First-principles data

Crystal  Symmetry  System  Method  Remark  Result  expt.
Tm3GaO6  Cmc21  -  HSE06  4f levels left out  calculated band gap 5.3 eV  -
ZnSnN2  P-4m2  -  HSE06  -  calculated smallest valence-to-conduction band separation at the same k-point 1.10 eV; calculated band gap including spin-orbit coupling 1.10 eV  -
Na9Ag3BiNb3O16  R3m  -  r2SCAN  -  mean atomic volume 13 Å³ per atom  -
cubic perovskite RbPaO3  -  -  r2SCAN  -  energy relative to the most stable decomposition products -161 meV per atom  -
Hf5Ge3B(21-30)  P63/mcm  -  r2SCAN  -  WF 4.4 eV  -
Mn3FeAl2Ta2N8  Pc  -  HSE06  -  calculated band gap 2.7 eV  -
spinel MgGa2O4  Fd-3m  -  HSE06  -  calculated smallest valence-to-conduction band separation at the same k-point 5.15 eV; mass per unit volume 5.22 g/cc  density 5.298 g/cm³ (spinel, X-ray density)
LiRe3N6  P63/mcm  -  r2SCAN  -  mass per unit volume 9.70 g/cc; energy relative to the most stable decomposition products 279 meV per atom; cohesive energy Ec 5.31 eV atom⁻¹; N(EF) 0.36 per eV per atom  -
Hf7B10N2  R-3m  -  r2SCAN  -  net magnetization 0.0 Bohr magnetons per atom  -
VAlSi30C32  P-43m  -  r2SCAN+rVV10  -  K0 226 GPa  -
Sc10Pt4Cu3Ag3Sn6Sb4  P2  neutral silver vacancy (VAg)  r2SCAN  -  change in total supercell magnetisation on introducing a vacancy 0.00 Bohr magnetons  -
Cs3NbTe4  Pnma  -  HSE06  -  calculated band gap 2.1 eV  -
PdAlO2  R-3m  -  r2SCAN  -  elastic shear modulus 103 GPa; Young's modulus E 265 GPa  -
BaYCuSe3  Pnma  -  r2SCAN  -  K0 45 GPa  -
PbTiSiO5  C2/c  (100) surface  r2SCAN  -  E_vac − E_VBM 6.3 eV  -
enargite-type Cu3SbS4  -  -  the study of doping limits (r2SCAN, against HSE06's band edges)  -  p-type doping limit relative to the valence band maximum -1.30 eV  -